Calculations on the (0001) Al2Pd3Hf3 surface [#193] with RPBE yield a DFT-RPBE CO adsorption energy of -1.84 eV.